α-quartz SiO2(0001) hydroxylated with 9.7 geminal silanols per nm², one impact of a neutral 50 eV Ar atom, incident along the normal, aimed at a point 0.1 Å from the highest Si atom, on a line that passes 1.36 Å from O at the top and 1.42 Å from O 0.2 Å below the top, slab at 0 K; r²SCAN molecular dynamics (remark: not checked against measurements; one trajectory, not a mean); final polar angle of the scattered Ar atom relative to the surface normal: 30 deg; scattering angle of reflected Ar relative to the incident direction: 150 deg